First-principles data

With PET-MAD scaled to r2SCAN, in a cluster expansion on structures that the potential relaxed and DFT didn't, we obtain for orthorhombic MgBCH (Pmn2$_1$) (pair: B C) (remark: or higher) an order–disorder transition temperature from an MLIP-based cluster expansion scaled to DFT of 4000 K and a DFT-scaled temperature for complete loss of chemical long-range order from an MLIP cluster expansion (CE) of 4000 K.
Calculations on LiNiAl2 (Fm-3m) (pair: Li Ni) with PET-OMATPES scaled to r2SCAN, in a cluster expansion on structures that the potential relaxed and DFT didn't yield an order–disorder transition temperature from an MLIP-based cluster expansion scaled to DFT of 3322 K, a DFT-scaled temperature for complete loss of chemical long-range order from an MLIP cluster expansion (CE) of 3624 K, a proportion of anti-site defects at 1000 K (MLIP-based CE, DFT-scaled) of 0.0 % and a DFT-scaled ordering energy (ML potential cluster expansion) of 90 meV/atom.